compound  case  theory  remark  number of s electrons gained within the atom's sphere on introducing the defect
amorphous InGaZnO_x (In/Ga/Zn molar ratio 2/1/3)  Zn atom (with a share of the trapped electrons; neighbours O at 2.02, 2.08 and 2.10 Å; nearest metal Zn at 2.43 Å; 1.63 Å from the defect) at an O vacancy (charge 0; the missing O was bonded to 1 In, 1 Ga and 2 Zn; nearest metals Zn at 1.6 Å, Zn at 1.6 Å, In at 2.0 Å, Ga at 2.3 Å and Zn at 3.3 Å)  r2SCAN  a learned potential made the glass  0.09